Simulation summary

formula & case & theory & remark & surface reaction energy ΔE, each adsorbate in its own cell [eV] \\
\hline
Rh(111) surface step CH$_{3}$OH(a) → CH$_{3}$O(a) + H(a) (1.9 MeCp/nm² preadsorbed) & slab area 1.57 × 10⁻¹⁴ cm² per cell & rev-vdW-DF2 & not checked against measurements & -0.16 \\